Computed values

Ge2O7Tl2 [P21/c, No. 14] by an optimally tuned hybrid (PBE-based, with a spin-orbit correction) => calculated band gap indirectness (E_dir − Eg) from the optimally tuned hybrid 0.33 eV
In2MgN2S2Zn [Pca21, No. 29] by an optimally tuned hybrid (PBE-based, with a spin-orbit correction) => calculated band gap indirectness (E_dir − Eg) from the optimally tuned hybrid 0.00 eV
yttria (Y2O3) [R-3c, No. 167] by an optimally tuned hybrid (PBE-based, with a spin-orbit correction) => calculated band gap indirectness (E_dir − Eg) from the optimally tuned hybrid 0.10 eV